formula; symmetry; observed; method; theoretical band gap [eV]
titanium dioxide (TiO2); P4/nmm, No. 129; TiO2 (tetragonal): band gap = 3.05 eV; HSE06 hybrid DFT; 2.95
Cu2ZnSiO4; C2/c, No. 15; -; HSE06 hybrid DFT; 2.94
Na4BaO3; C2/m, No. 12; -; r2SCAN meta-GGA; 2.59
WOS2; P4212, No. 90; -; HSE06 hybrid DFT; 0.96